- olivine-type CoCaGeO$_4$: Boltzmann equation in r²SCAN+U off-diagonal share of the phonon thermal conductivity at room temperature in an r2SCAN+U BTE calculation 6.92 %, mean relative phonon linewidth at room temperature (BTE, r2SCAN+U) 2.19 %
- SrZnVP$_2$O$_8$ in P$\bar{1}$: Boltzmann equation in r²SCAN+U off-diagonal share of the phonon thermal conductivity at room temperature in an r2SCAN+U BTE calculation 10.00 %, mean relative phonon linewidth at room temperature (BTE, r2SCAN+U) 2.10 %
- Y2MnFeO6 in P21/c: Boltzmann equation in r²SCAN+U off-diagonal share of the phonon thermal conductivity at room temperature in an r2SCAN+U BTE calculation 14.99 %, mean fractional phonon linewidth ⟨Γ/ω⟩ at room temperature from r²SCAN+U 2.9 %
- stoiberite (V$_2$Cu$_5$O$_{10}$): Boltzmann equation in r²SCAN+U off-diagonal share of the phonon thermal conductivity at room temperature in an r2SCAN+U BTE calculation 48.65 %, mean relative phonon linewidth at room temperature (BTE, r2SCAN+U) 3.80 %
- Cu$_2$Ba$_3$O$_5$ in Immm: Boltzmann equation in r²SCAN+U off-diagonal share of the phonon thermal conductivity at room temperature in an r2SCAN+U BTE calculation 6.47 %, mean relative phonon linewidth at room temperature (BTE, r2SCAN+U) 3.41 %
- SrMgVP$_2$O$_8$ in P$\bar{1}$: Boltzmann equation in r²SCAN+U off-diagonal share of the phonon thermal conductivity at room temperature in an r2SCAN+U BTE calculation 15.25 %, mean relative phonon linewidth at room temperature (BTE, r2SCAN+U) 2.56 %
- NbMnLaSrO$_6$ in Pc: Boltzmann equation in r²SCAN+U off-diagonal share of the phonon thermal conductivity at room temperature in an r2SCAN+U BTE calculation 18.00 %, mean relative phonon linewidth at room temperature (BTE, r2SCAN+U) 3.50 %
- Mn$_4$Sr$_3$BaO$_{12}$ in P$\bar{6}$m2: Boltzmann equation in r²SCAN+U off-diagonal share of the phonon thermal conductivity at room temperature in an r2SCAN+U BTE calculation 17.84 %, mean relative phonon linewidth at room temperature (BTE, r2SCAN+U) 2.43 %